First-principles data

crystal, case, functional, remark, result
"Si(111), with one H on each top Si atom", "reaction Si-H* + ZrCl4 → Si-ZrCl3* + HCl (ligand exchange on a hydrogen-ended surface), 1.15 nm² cell", transition-state theory on rev-vdW-DF2//r²SCAN+rVV10, not checked against measurements, "log10 of the rate constant of crossing the barrier in s⁻¹ (from the adsorbed state, 300 °C) -3.9; log10 of the rate constant of crossing the barrier in s⁻¹ (from the adsorbed state, 400 °C) -1.5"
amorphous SiO2 (4.1 OH/nm²), "etch step (*O)2SiF2 + HF(g) + NH3(g) → (*O)SiF3 + *OH + NH3(g) (HF breaking the Si-O back bond, with NH3 as the proton's relay; once the site has reacted with 1 HF), 1.45 nm² cell, Si site starting with 1.57 and 1.58 Å bonds to F and 1.59 and 1.61 Å bonds to O", transition-state theory on ωB97M-V//r²SCAN+rVV10, "r2SCAN+rVV10 missed its lab check on barriers; a higher saddle may lie on the way; one patch of a glass that a learned potential made; one site of one small amorphous model; the products lie above the transition state; the surface is metastable, as it has a lower form", "log10 of the rate constant of crossing the barrier in s⁻¹ (from the adsorbed state, 25 °C) 2.8; log10 of the rate constant of crossing the barrier in s⁻¹ (from the adsorbed state, 250 °C) 6.9; log10 of the rate constant of crossing the barrier in s⁻¹ (from the adsorbed state, 600 °C) 9.1"